DFT results

| crystal | symmetry | case | method | lowest plasmon energy (best-conducting or mean polarization) [eV] |
|---|---|---|---|---|
| Sc4Pt3 | P4/mmm | wavelength: 633, thickness: 10 | PBEsol, for the best-conducting or the mean polarisation | 12.54 |
| Ba3Pt2Zn2As4 | P-3m1 | - | r²SCAN+rVV10, for the best-conducting or the mean polarisation | 11.92 |